compound, symmetry, system, functional, remark, result
AuCu9Ga2, "P3m1, trigonal", "(0001) biaxial strain, ε = -0.8%", PET-OMAD-S (machine-learned potential), -, strain energy 1.216 meV per atom; half-trace of the in-plane stress tensor (compression negative) -1.931 GPa
SrPbSn2O6, "Amm2, orthorhombic", [010] axis strained uniaxially by +3%, MACE-MPA-0 (machine-learned potential), -, strain energy 6.142 meV per atom; uniaxial normal stress (compression negative) 4.533 GPa
RuPt, "P4/mmm, tetragonal", "(001) biaxial strain, ε = -1.6%", PBEsol, doubtful, strain energy 11.26 meV per atom
fluorite-type cobalt disilicide, -, "(001) biaxial strain, ε = +1.6%", MACE-MPA-0 (machine-learned potential), -, strain energy 3.447 meV per atom; half-trace of the in-plane stress tensor (compression negative) 2.673 GPa
L12 Pt3Sn, "Pm-3m, cubic", "(110) biaxial strain, ε = -0.75%", PET-OMAD-S (machine-learned potential), -, strain energy 1.537 meV per atom; half-trace of the in-plane stress tensor (compression negative) -2.011 GPa
Sr2TiSnO6, "I4/m, tetragonal", "[001] axis strained by +3%, remaining dimensions unchanged", PBE, -, strain energy 8.979 meV per atom; uniaxial normal stress (compression negative) 7.359 GPa
rhombohedral bismuth selenide, -, "(0001) biaxial strain, ε = +1%", LDA, -, strain energy 1.554 meV per atom; half-trace of the in-plane stress tensor (compression negative) 0.905 GPa
CoCdSb2S2, Pm, "-3% biaxial strain in the (001) plane, other dimensions held", LDA, doubtful, strain energy 24.45 meV per atom
IrAgCuAl9, "P4mm, tetragonal", "biaxially strained by +2.25% in the (001) plane, cell otherwise fixed", MACE-MPA-0 (machine-learned potential), -, strain energy 10.15 meV per atom; half-trace of the in-plane stress tensor (compression negative) 4.454 GPa
BST50, "P4/mmm, tetragonal", +1.5% shear deformation between [110] and [001], r2SCAN, -, strain energy 0.865 meV per atom; stress in shear 1.663 GPa
low cristobalite (silica), -, [110] axis strained uniaxially by -1%, PBE, -, strain energy 0.456 meV per atom; uniaxial normal stress (compression negative) -0.568 GPa
chalcopyrite zinc tin phosphide, -, [001] axis strained uniaxially by +1.5%, SevenNet-0 (machine-learned potential), -, strain energy 0.888 meV per atom; uniaxial normal stress (compression negative) 0.816 GPa
GeSi7, "P-43m, cubic", [111] axis strained uniaxially by -1%, Tersoff (force field), -, strain energy 1.066 meV per atom; uniaxial normal stress (compression negative) -1.690 GPa
A15 Mo3Ga, "Pm-3n, cubic", "(110) biaxial strain, ε = +2.4%", PET-OMAD-S (machine-learned potential), -, strain energy 20.73 meV per atom; half-trace of the in-plane stress tensor (compression negative) 9.134 GPa
SrFe2P4O14, P-1, "+3% biaxial strain in the (001) plane, other dimensions held", MACE-MPA-0 (machine-learned potential), not the ground state, strain energy 13.79 meV per atom; half-trace of the in-plane stress tensor (compression negative) 5.471 GPa
HfZrN2, "P4/mmm, tetragonal", "[110] axis strained by -1.5%, remaining dimensions unchanged", SevenNet-l3i5 (machine-learned potential), -, strain energy 4.325 meV per atom; uniaxial normal stress (compression negative) -7.931 GPa
ZnPbO2, "P4mm, tetragonal", [110] axis strained uniaxially by -0.8%, rev-vdW-DF2, -, strain energy 0.554 meV per atom; uniaxial normal stress (compression negative) -1.350 GPa
Hf2Te3S3, -, "nanosheet, +1% in-plane biaxial strain", r2SCAN, -, strain energy 0.600 meV per atom; average in-plane stress (tensile positive) 0.537 N/m
Hf2Ti6CN3, "C2/m, monoclinic", "[100] axis strained by -4.5%, remaining dimensions unchanged", PET-MAD-S 1.6 (machine-learned potential), -, strain energy 23.89 meV per atom; uniaxial normal stress (compression negative) -12.33 GPa
BaSrBi, "Imm2, orthorhombic", "biaxially strained by -3.6% in the (100) plane, cell otherwise fixed", PBE, -, strain energy 26.48 meV per atom; half-trace of the in-plane stress tensor (compression negative) -2.825 GPa
W2S3Se, "P-3m1, trigonal", "(0001) biaxial strain, ε = +1.2%", SevenNet-0+D3(BJ) (machine-learned potential), -, strain energy 4.335 meV per atom; half-trace of the in-plane stress tensor (compression negative) 3.128 GPa
Ga2Al3P2As3, "Cm, monoclinic", "(001) biaxial strain, ε = +2.4%", PET-OMat-S (machine-learned potential), -, strain energy 9.360 meV per atom; half-trace of the in-plane stress tensor (compression negative) 2.727 GPa
GaAl2N3, P3m1, -0.75% biaxial strain in the (10-10) plane, PBE, -, strain energy 1.514 meV per atom; half-trace of the in-plane stress tensor (compression negative) -2.968 GPa
In4AsN3, P-43m, +1.5% uniaxial strain along [111], PET-MAD-S 1.6 (machine-learned potential), -, strain energy 1.897 meV per atom; uniaxial normal stress (compression negative) 2.206 GPa
Ti2Sn2S7Se, -, "sheet, +0.8% uniaxial strain along a shortest lattice vector", LDA, doubtful, strain energy 0.230 meV per atom
GeCSi10, "Cm, monoclinic", +1.12% shear deformation between [010] and [001], PET-MAD-S 1.6 (machine-learned potential), -, strain energy 0.334 meV per atom; stress in shear 0.502 GPa
CsCl-type LaHg, "Pm-3m, cubic", "(001) biaxial strain, ε = +3%", CHGNet 0.3.0 (machine-learned potential), -, strain energy 1.816 meV per atom; half-trace of the in-plane stress tensor (compression negative) 0.423 GPa
Cs2YAgF6, "Fm-3m, cubic", "(110) biaxial strain, ε = +4.5%", PET-MAD-S 1.6 (machine-learned potential), -, strain energy 12.37 meV per atom; half-trace of the in-plane stress tensor (compression negative) 2.135 GPa
In3GaAs2Sb2, "R3m, rhombohedral", "[11-20] axis strained by +1%, remaining dimensions unchanged", PBE, -, strain energy 0.675 meV per atom; uniaxial normal stress (compression negative) 0.744 GPa
TaNbAsP, "Cm, monoclinic", [010] axis strained uniaxially by -1.2%, r2SCAN, -, strain energy 1.824 meV per atom; uniaxial normal stress (compression negative) -2.892 GPa
lead nickel tungstate, "Fm-3m, cubic", "[001] axis strained by +2%, remaining dimensions unchanged", MACE-MPA-0 (machine-learned potential), -, strain energy 3.361 meV per atom; uniaxial normal stress (compression negative) 3.973 GPa
Rb2Mg8YLuSb8, "C2/m, monoclinic", "(001) biaxial strain, ε = -2%", PET-OMAD-S (machine-learned potential), -, strain energy 5.693 meV per atom; half-trace of the in-plane stress tensor (compression negative) -1.585 GPa